crystal & symmetry & case & theory & remark & result \\
\hline
Al3Os2 & I4/mmm, tetragonal & N at a vacancy of Os near Os on Al's site, replacing one 2a Al atom & RPBE & not checked against measurements; it's magnetic in only some functionals & relative formation energy versus the interstitial N–Al vacancy complex, vacancy on the 2an Al site -0.99 eV \\
antipolar orthorhombic (Pbca) HfO2 with N on 1.56% of the anion sites and F on 1.56% of the anion sites & - & stress-free, Hf32O62NF cell & HSE06 on r²SCAN+rVV10 geometries & not checked against measurements & calculated electronic band gap (counting any defect levels) 5.39 eV \\
Au & Fm-3m, cubic & interstitial O at the dislocation whose line lies at 60° to its 1/2⟨110⟩ Burgers vector, b = 1/2⟨110⟩, ξ ∥ ⟨110⟩, (111) glide plane, defect repeated periodically every 8.7 Å along the line & r²SCAN on PBEsol geometries & this method missed its lab check in other metals & binding energy to the dislocation (positive = attractive) 0.48 eV \\
CdTe & - & V_Cd–V_Te complex, charge +2, atom: Te with 1 Te at 2.81 Å and 2 Cd at 2.86 to 2.91 Å, 2.2 Å from the defect & HSE06 ΔSCF on r²SCAN geometries & such values missed their lab check, which had only other elements & ΔBE(Te 3d) vs. defect-free bulk 0.95 eV \\
amorphous Ga-Zn oxide (Ga:Zn = 1:2) & - & O atom (bonded to 1 Ga and 3 Zn at 1.89 to 2.09 Å) (the highest in coupling of 3 such), defect-free, quenched sample 5 & r2SCAN & such values missed their lab check; a learned potential made the glass & NQCC C_Q for ¹⁷O 3.15 MHz; EFG tensor asymmetry 0.34 \\
rearranged form of bare β-Si3N4(0001) & - & one impact of a neutral 25 eV Br atom, incident along the normal, aimed at a point 0.1 Å from the highest Si atom, on a line that passes 0.10 Å from Si 0.6 Å below the top and 1.66 Å from N at the top, slab at 0 K, at the moment of the greatest force on the projectile & PBEsol on r²SCAN geometries & not checked against measurements; one trajectory, not a mean & system potential energy measured from that of the unperturbed target and the free projectile 9.11 eV \\
clausthalite (PbSe) & - & W_Pb & r²SCAN+rVV10 & - & Q_Bader(W), q = +4 1.60 e; Q_Bader(W), q = +3 1.52 e; Q_Bader(W), q = +2 1.41 e; Q_Bader(W), q = +1 1.26 e \\
amorphous Hf2Si2O5N2 & - & reaction Si-N + HCl → Si-Cl + H-N of one molecule with one Si-N bond, at one 1.7 Å bond picked for a low transition state, with the attacked Si bonded to 3 O and 1 N, and the leaving N to 2 Si and 2 Hf at angles of 88°, 121° and 142° to the bond, at the transition state & r²SCAN+rVV10 & a learned potential made the glass; the highest of 2 saddles; the attacked bond doesn't fully break & ν_imag (rest of the glass frozen) 259 cm-1; distance between the attacked Si and the leaving N 1.74 angstrom; d(Si–Cl) between the attacked atom and the Cl from the molecule 2.88 angstrom; separation between the incoming molecule's Cl and the transferred H 1.42 angstrom; N(leaving)–H(transferred) distance 1.46 angstrom \\
dissociation of adsorbed Ni(PF3)4 into adsorbed Ni(PF3)3 and PF3 on the Al-terminated Ni2Al3(10-11) surface & - & - & r²SCAN+rVV10//rev-vdW-DF2 & this method puts whole depositions too far uphill; an adsorbate has partly split & ΔE_rxn (species adsorbed separately) -2.32 eV \\
bare W(110) & - & Si atom (bonded to 2 H and 2 I, and to 4 W of the surface) of intact adsorbed SiH2I2, coverage 0.88 per nm² & r²SCAN+rVV10 & at best metastable, as a reacted form is lower & r(Si-H) 1.69 angstrom; r(Si-I) 2.62 angstrom; minimum adsorbate–substrate bond length d(Si–W) 2.47 angstrom; longest Si–W(surf) bond length 2.88 angstrom; vertical distance above the highest heavy atom of the adsorbate-free surface 1.8 angstrom \\
Si3H8 adsorbed on Si-terminated tetragonal MoSi2(112) precovered with 4.0 N(CH3)2 per nm² & - & 1.24 nm² cell & r²SCAN+rVV10//rev-vdW-DF2 & the same calculation in rev-vdW-DF2 missed its lab check on clean surfaces & E_ads (negative if bound) -0.47 eV; coverage-induced change in adsorption energy from the clean surface (positive if weaker) 0.05 eV \\
amorphous SiO2 bearing 1.4 free OH groups per nm² & - & reaction Si(CF3COO)4* + 4 H* (on O) → Si vacancy holding 4 H + Si(CF3COO)4(g) at a top Si atom (originally bonded to 4 O), A = 1.45 nm² per surface cell & r²SCAN+rVV10 & not checked against measurements; a state is an ion pair, not a neutral adsorbed molecule; a state may be metastable; another Si also takes a fifth neighbour, which the equation doesn't show; crowded by its periodic images; one patch of a glass that a learned potential made; the site is in a strained three-membered ring; the surface is metastable, as it has a lower form & energy required for desorption of the etch product 2.21 eV \\
4H-SiC(0001), with one H on each top Si atom & - & etch step (*C)3Si• + CCl4(g) → (*C)3SiCl + CCl3(g) (the dangling bond taking Cl from CCl4), 0.98 nm² cell & r²SCAN+rVV10 & not checked against measurements; on the hexagonally stacked one of this polytype's two terraces & relative energy of the separated products (separated reactants = 0) -2.04 eV; reaction energy ΔEr (free reactants to adsorbed products, desorption excluded) -2.31 eV; E_des of the gaseous product 0.27 eV \\
non-crystalline In-Ga oxide of metal composition In:Ga = 1:5 & - & Ga atom (bonded to 4 O at 1.79 to 1.91 Å) (the lower in coupling of 2 such), pristine, quenched model 4 & r2SCAN & such values missed their lab check; a learned potential made the glass & ⁷¹Ga C_Q 20.2 MHz; EFG tensor asymmetry 0.61 \\
gaseous Fe(CO)4(NH3) & - & name: amminetetracarbonyliron & binary-encounter-Bethe (BEB) theory on G0W0 levels//ωB97X-D3(BJ) & not checked against measurements & ionization rate constant Kiz for Maxwellian electrons at Te = 2 eV 7.5e-16 m³/s; ionization rate constant Kiz for Maxwellian electrons at Te = 3 eV 4.3e-15 m³/s; ionization rate constant Kiz for Maxwellian electrons at Te = 5 eV 2.3e-14 m³/s; ionization rate constant Kiz for Maxwellian electrons at Te = 10 eV 1.2e-13 m³/s \\
B(CH3)2(OH) + H2O → B(CH3)(OH)2 + CH4 (gas-phase protonolysis) & - & - & PW6B95-D3(BJ)//ωB97X-D3(BJ) & the same calculation in ωB97M-V missed its lab check on activation energies & 298 K activation enthalpy for the singlet channel measured from the separated-reactant asymptote 121.1 kJ/mol \\
solution-phase equilibrium [Ag(C2O4)(H2O)2]⁻ ⇌ [Ag(C2O4)(OH)]²⁻ + H2O + H⁺ in water & - & ligand, in any protonation state: oxalate & ωB97M-V/C-PCM//B3LYP-D4 with no outer waters and a literature proton hydration energy & the same calculation in ωB97M-V/SMD missed its lab check & acid dissociation constant (pKa) at 25 °C 13.2 \\
Ce(NCS)(H2O)7²⁺ (aq) & - & dodecahedral, doublet, ligand bound by 1 N; ligand, in any protonation state: thiocyanate & B3LYP-D4/C-PCM with no outer waters & - & bond length between Ce and the ligand N atom 2.502 angstrom; shortest bond distance between cerium and an aqua ligand 2.555 angstrom; maximum Ce–O(water) bond length 2.594 angstrom \\
reaction Rh(hfac)(CO)2(g) + 5/2 H2(g) + 5 O2(g) → Rh(s) + 7 CO2(g) + 6 HF(g) & - & hfac: hexafluoroacetylacetonate & r²SCAN+rVV10//rev-vdW-DF2 & this method missed its lab check, putting depositions too far uphill & ΔE_elec of reaction -23.98 eV; Gibbs free energy of reaction at 200 °C and 1 bar partial pressure of each gas -26.72 eV; Gibbs free energy of reaction at 300 °C and 1 bar partial pressure of each gas -27.35 eV; Gibbs free energy of reaction at 400 °C and 1 bar partial pressure of each gas -27.99 eV \\
Hf at the coincidence interface between Ru(0001) and β-Si3N4(0001) & - & Γ = 1/1.58 atoms/nm², 25:3 interface supercell, twisted by 30°, Si3N4 lattice strained 2.6% and 2.6% & r2SCAN & not checked against measurements; an idealized interface, with no sites tried inside the Si3N4; the fracture surfaces are metastable; includes a transfer of charge that parted faces wouldn't have & E_seg,FS (solute, bulk Ru substitutional site to Si3N4 fracture surface, negative if bound) -1.53 eV \\
Ge(111) whose top Ge atoms each carry one Cl, after 14.4 O per nm² have adsorbed & - & A = 1.25 nm² per surface cell & r²SCAN+rVV10 & a rebuilt layer, which a real surface needn't reach & mean net atomic charge (Bader) before modification, surface Ge that gains 4 added O neighbors 0.26 e; post-modification mean Bader charge of surface Ge bound to 4 added O 2.11 e; avg. Ge-Ge back bond length, surface before modification, intact bonds, surface Ge with 4 added O 2.448 angstrom; mean bond distance from surface Ge carrying 4 added O to its back-bonded Ge neighbours, intact bonds, after modification 2.424 angstrom \\
rearranged form of amorphous InGaZnO4 with OH, then modified (added HCl: 1.7 per nm²) & - & recoil ejection of GaCl from the surface, kick along the outward normal to the group GaCl as a whole, which has 3 Ga-O bonds to the surface and whose Ga lies 1.71 Å below the highest atom, 1.16 nm² cell at 0 K, one trajectory after a recoil of 9.045 eV, the departing fragment being the kicked atoms with any ligands that hung on them, less any that have broken away & r²SCAN molecular dynamics & may be off, as the trajectory didn't conserve energy well; a learned potential made the glass & E⊥ of the departing fragment at 181.3 fs 0.67 eV; E⊥ of the departing fragment at 238.68 fs 0.23 eV; E⊥ of the departing fragment at 339.18 fs 0.23 eV; E⊥ of the departing fragment at 442.68 fs 0.12 eV \\
Br/Si(111), coverage 1.3 Br nm⁻², adsorbed on the clean 2×2 adatom/rest-atom reconstruction & - & reaction HBr(g) → Br(surface) + 1/2 H2(g), A = 1.53 nm² per surface cell & RPBE//r²SCAN+rVV10 & r2SCAN+rVV10 missed its lab check on metals & average reaction energy from zero to this coverage -1.42 eV \\
SiH2I2 adsorbed on Sc/Si-terminated ScSi(010) (axes c < a < b) & - & - & rev-vdW-DF2 & an adsorbate has partly split; some starts fell apart, so it may be short-lived & ΔZPVE on adsorption -0.04 eV; Bader charge on the adsorbate (net) -1.39 e; adsorbate-induced work function change, one adsorbate per 1.16 nm² 1.32 eV; wavenumber of the stiffest harmonic adsorbate mode 1675 cm-1 \\
non-crystalline In-Ga oxide of metal composition In:Ga = 1:2 & - & O atom (bonded to 2 In and 1 Ga at 1.89 to 2.09 Å), pristine, quenched model 5 & HSE06 on r²SCAN geometries & such values missed their lab check; a learned potential made the glass & NQCC C_Q for ¹⁷O 5.95 MHz \\
monoclinic HfO2 & P21/c & Al on Hf's site next to Lu on Hf's site, charge -2 & r2SCAN & such values missed their lab check & mean initial-state O 1s binding energy shift of 2 atoms at 3.1 Å from the defect centre, relative to the pristine crystal -0.66 eV; O 1s EB(defective) − EB(pristine) in the initial-state picture for an atom 3.3 Å from the defect centre -1.19 eV; O 1s EB(defective) − EB(pristine) in the initial-state picture for an atom 3.5 Å from the defect centre -0.63 eV; O 1s EB(defective) − EB(pristine) in the initial-state picture for an atom 3.8 Å from the defect centre -0.57 eV; O 1s EB(defective) − EB(pristine) in the initial-state picture for an atom 3.9 Å from the defect centre -0.47 eV; O 1s EB(defective) − EB(pristine) in the initial-state picture for an atom 4.2 Å from the defect centre -0.61 eV \\
amorphous indium gallium zinc oxide with an atomic ratio of In:Ga:Zn = 2:2:1 & - & O atom (of a hydroxyl; neighbours In at 2.16 Å (which has 5 O), In at 2.24 Å (6 O), In at 2.30 Å (6 O); H at 1.020 Å; 1.02 Å from the defect) at interstitial H (charge +1; as a hydroxyl; nearest metals In at 2.3 Å, In at 2.6 Å, In at 2.7 Å, In at 2.7 Å and Ga at 3.0 Å), convolved with a 1 eV broadening function, energies calibrated on the observed peak of ZnO & LAK with a full core hole on r²SCAN geometries & such values missed their lab check; a learned potential made the glass; includes a lasting rearrangement of the glass & oxygen K-edge XAS onset (0.25 Mb cross-section threshold) 533.14 eV; O K-edge XAS intensity-weighted average energy (IWAE, 528–548 eV) 539.40 eV; energy position of peak 1 of 3 in the O K-edge X-ray absorption near-edge structure 534.7 eV; hν at the 2nd of 3 O K-edge absorption maxima 539.9 eV; energy of the 3rd of 3 peaks in the O K-edge XAS spectrum 545.5 eV \\
AlGaSb2 & P-4m2, tetragonal & Cl_i, ordered structure, atoms exchanged with the bulk elements & rev-vdW-DF2 with HSE06 band edges & a lower state may be missing; not checked against measurements & defect formation energy with EF halfway between the VBM and CBM 0.28 eV; most stable charge state with the Fermi level at midgap -1 e \\
Si on Mo's site in amorphous Mo2C & - & mean over sites & PBEsol on r²SCAN geometries & not checked against measurements; a learned potential made the glass & E_sub (vs. bulk Si and bulk Mo) -0.06 eV \\
isolated tin adatom on Ru(0001) at full hydrogen coverage of the fcc hollows & - & unreacted adsorbed state & RPBE & the same calculation in r2SCAN+rVV10 missed its lab check; includes the adatoms' reaction with the surface's H & adatom binding energy Eb, free-atom reference (positive = bound) 2.79 eV \\
GaN & - & Mn_Ga–V_Ga complex, charge -3, spin 2, about Cs symmetry, nucleus: Ga with 4 N at 1.92 to 1.96 Å, 3.19 Å from the atom with the most spin, mean of 2 alike & DD-PBE0 on HSE06 geometries & may be spin-contaminated & ⁶⁹Ga quadrupole coupling constant -7.59 MHz; Voronoi spin population of the atom 0.010 electrons \\
an O vacancy near the interface of HfO2/SiO2 on Si(110) & - & 0.5 Å into the amorphous SiO2 from interface 1, the upper (110) face of Si against SiO2, total charge +1, reaction: among the atoms of Si-H-Si, a step that breaks Si-H and forms Si-Si and O-H & r²SCAN + transition-state theory with a kT/h prefactor & one path at one site in one model; a more direct path may be much lower; more than one step, with one saddle converged; the products have a lower arrangement; not checked against measurements & log10 of the backward rate constant in s⁻¹, including ZPE correction, at 125 °C 0.3; log10 of the backward rate constant in s⁻¹, including ZPE correction, at 400 °C 5.7 \\